Simulation summary

[PBEsol+DMFT] monoclinic NiAu₂Zn₂ (space group #12), (001) slab, t_film = 10.6 Å: largest local d moment surviving at long times in the paramagnet = 0.119 μ_B, largest instantaneous d-shell magnetic moment = 0.934 μ_B, quasiparticle mass enhancement = 1.327
[DFT-r2SCAN] HfW2RuO8 (space group Cmm2), (010) surface, 6.9 Å film: specific surface energy = 1.20 J/m2
[OFR2] monoclinic Zr₃TaSe₇Te (space group #8): calculated VBM–CBM gap = 0.00 eV
[DFT-r2SCAN] orthorhombic Co₂PtCu₅ (space group #65), neutral missing Cu atom (v(Cu)) (next to 4 Co, 6 Cu and 2 Pt), 32-atom host supercell, chemical potentials taken from the elemental phases: E_f = 0.97 eV
[DFT-r2SCAN] SnSiCo6Ge4 (space group P6/mmm) (remark: doubtful): mean density of states in a window of roughly ±0.4 eV centred on EF = 0.432 states/eV per atom
[rev-vdW-DF2] Hf2TaSe6 (space group C2/m), sheet, 2 layers: calculated VBM–CBM gap = 0.00 eV
[PBEsol+DMFT] trigonal Ni₆Cu₃Sn₂Sb (space group #164), (101̄0) slab, t_film = 3.6 Å: largest local d moment surviving at long times in the paramagnet = 0.184 μ_B, largest instantaneous d-shell magnetic moment = 0.987 μ_B, quasiparticle mass enhancement = 1.534
[r2SCAN+D3(BJ)] hexagonal Mg₆ZnIn₂ (space group #189), neutral missing Mg atom (v(Mg)) (12-fold site), 27 atoms/cell: mean density of states in a window of roughly ±0.4 eV centred on EF = 0.377 states/eV per atom
[vdW-DF2] hexagonal LaYNi₄Sn₂ (space group #187) (remark: doubtful: it includes the strain energy of another functional's geometry): E_form = -0.38 eV per atom
[DFT-PBEsol] cubic ZnTiF₆ (zinc hexafluorotitanate) (space group #225), neutral missing F atom (v(F)), 32 atoms/cell: total spin moment per cell = 1 μ_B, largest local magnetic moment (spin contribution) = 0.418 μ_B
[BEEF-vdW] tetragonal Ni₇GaAs₂ (space group #139): mean density of states in a window of roughly ±0.2 eV centred on EF = 0.476 states/eV per atom
[TPSSh] Sc2GeSe4 (space group I41/amd), Pb substituting for Ge, 1 in 4: calculated largest gap near EF = 1.218 eV, calculated energy gap between occupied and unoccupied states = 1.218 eV
[DFT-r2SCAN] trigonal Hf₂ZrSiC₄ (space group #156): E_form = -0.35 eV per atom
[SOGGA] rhombohedral HfSnPtSe₆ (space group #146): hole effective mass (harmonic mean over directions) = 0.514 m_e
[DFT-r2SCAN] monoclinic Hg₅Se₃Te₂ (space group #8), Bi-on-Hg substitution (Bi(Hg)) (site 3 of 3), site fraction 1/15: unit-cell edge length a = 7.755 Å, unit-cell edge length b = 22.53 Å, c-axis lattice parameter = 4.558 Å, average of the 4 shortest interatomic distances from the doping site = 2.942 Å, relative change in mean atomic volume = 2.165 %
[PET-MAD-S 1.6 (machine-learned potential)] orthorhombic BeZnTe₂ (space group #26): volume per atom = 25.6 Å3/atom
[MACE-MPA-0 (machine-learned potential)] orthorhombic SrCu₂O₃ (space group #59), As-on-O substitution (As(O)) (6-fold site), site fraction 1/24: substitutional energy = 5.13 eV
[DFT-r2SCAN] Sc4CdZnO8 (space group F-43m), neutral Zn-on-Sc antisite, 28-atom cell: total spin moment per cell = 1 μ_B, largest local magnetic moment (spin contribution) = 0.164 μ_B
[DFT-r2SCAN] trigonal Ba₂MgSn₆ (space group #164) (remark: doubtful): mean density of states in a window of roughly ±0.2 eV centred on EF = 0.419 states/eV per atom
[DFT-PBEsol] Pd5Cu2Sb (space group I4/mmm), (100) surface, 10.1 Å film: workfunction = 4.79 eV
[DFT-PBEsol] Pb5Se3Te2 (space group Immm), (010) surface, 9.4 Å film: specific surface energy = 0.25 J/m2
[r2SCAN+rVV10] hexagonal Ti₂Si (space group #194), (101̄0) slab, t_film = 15.2 Å: specific surface energy = 2.72 J/m2
[DFT-PBEsol] tetragonal V₃Mo₂Ru (space group #123), Ni-on-Ru substitution (Ni(Ru)), site fraction 1/4: unit-cell edge length a = 3.012 Å, c-axis lattice parameter = 9.022 Å, average of the 8 shortest interatomic distances from the doping site = 2.605 Å, relative change in mean atomic volume = -0.539 %
[WC] monoclinic Ni₃Zn₂B (space group #12), P-on-B substitution (P(B)), site fraction 1/6: mean density of states in a window of roughly ±0.4 eV centred on EF = 0.417 states/eV per atom